First-principles data

rosiaite-type NiSb2O6 [P-31m], at 6 GPa | DFT-r2SCAN | volume: 10.9 Å³/atom
trigonal Ge6SSe4Te [P3m1, no. 156] | DFT-PBEsol | volume: 22.2 Å³/atom
Ca2Pt2Zn [Immm] | DFT-r2SCAN | D_calc: 8.530 g/cm^3 | nearest-neighbor distance averaged over all atoms: 2.749 angstrom | lattice parameter a: 4.224 angstrom | lattice parameter b: 5.683 angstrom | unit-cell edge length c: 8.690 angstrom | average Pt-site bond length (4 nearest neighbors): 2.708 angstrom
cubic Cs2LiNF6 [Fm-3m, no. 225], at a pressure of 3 GPa | DFT-HSE06 (remark: doubtful) | hole eff. mass (directional harmonic avg.): 3.350 m_0
orthorhombic Zn2GaMg [Pmma, no. 51], uniaxially strained by -1% along [001] | MS-PBEl | density of electronic states g(E) within roughly 0.2 eV on either side of the Fermi level: 0.302 states/eV per atom
orthorhombic B3AlP3As [Pmm2, no. 25] | DFT-r2SCAN | bulk modulus B: 135 GPa
trigonal Mg3Pb3Se5Te [P3m1, no. 156] | TM | hole eff. mass (directional harmonic avg.): 0.881 m_0
monoclinic Sn3SeTe2 [C2/c, no. 15], ε_biax = -0.8% in the (001) plane | DFT-r2SCAN | lattice parameter a: 7.570 angstrom | lattice parameter b: 13.23 angstrom | unit-cell edge length c: 7.723 angstrom | D_calc: 6.281 g/cm^3 | nearest-neighbor distance averaged over all atoms: 3.051 angstrom | shortest center-to-vertex distance in the Sn coordination polyhedron: 3.005 angstrom